According to ωB97X-D3(BJ), the gas-phase formation of Ta(SiCl3)Cl4 and HCl from TaCl5 and SiHCl3 by silylation (remark: an atom bridges the metal and another atom in the product) has a length of the new tantalum–silicon bond in the first reaction product of 2.56 Å, a MBO(Ta–Si) for the new bond in the first product of 0.85 and a Hirshfeld charge of Ta in the first product of 0.47 e.